Compound  Space group  Case  Method  Remark  Density of states within about 0.4 eV of the Fermi level [states/eV per atom]
InAlTe3  R3m, #160  Pb-on-Al substitution (PbAl), 1 of 7 replaced  r2SCAN+rVV10  doubtful: the result may have an error that comes from the set-up or the analysis  0.329